Computed values

Crystal & Symmetry & System & Method & Result \\
\hline
PtMnSb (110) & F$\bar{4}$3m & 4.3 Å film & GGA-PBE & net spin moment 1.39 μB/atom \\
CuSe2 & Pnnm & neutral Se-on-Cu antisite, 24-atom cell, Se-rich & GGA-PBEsol & E$_{form}$ 1.13 eV \\